Computed values

DFT-r2SCAN run on 4H-silicon carbide, migration of the Fe interstitial, path: the lowest for long-range travel within one plane, charge 0 (remark: a rival form or path lies close; the supercell may bias an open shell's anisotropy; not checked against measurements) finished: biaxial strain sensitivity of the activation energy for migration, (001) plane, tension positive = -97 meV/%, lowest (signed) strain coefficient of the migration energy among orientations, under uniaxial tension along [100] = -110 meV/%, highest change in migration barrier per unit tensile strain over all orientations, uniaxial stress along [100] = 25 meV/%
DFT-PBEsol run on HZO (space group Pc, monoclinic), migration of the Ta interstitial, an ordered alloy, path: the lowest for long-range travel along one line, charge +2 (remark: a rival form or path lies close; the supercell may bias an open shell's anisotropy; not checked against measurements) finished: biaxial strain sensitivity of the activation energy for migration, (001) plane, tension positive = -58 meV/%, slope of the hopping barrier versus tensile strain for uniaxial loading along [100] = -99 meV/%